DFT results

| formula | symmetry | functional | theoretical band gap E_g [eV] |
|---|---|---|---|
| CsZn4P2As | #123 | SCAN0 | 1.76 |
| K3LiO2 | #224 | HSE06 hybrid DFT | 2.92 |
| YHfNO2 | #24 | HSE06 hybrid DFT | 3.65 |
| Sc2CF2 | #164 | HSE06+D3(BJ) | 1.87 |